Computed values

Cl diffusion along the Σ5 (001) twist grain boundary in fcc Rh; r²SCAN (remark: this method missed its lab check); energy barrier for migration along [310] of the pair formed by Cl on a Rh site and a Rh vacancy 1.62 eV; energy barrier for migration along [-130] of the pair formed by Cl on a Rh site and a Rh vacancy 1.64 eV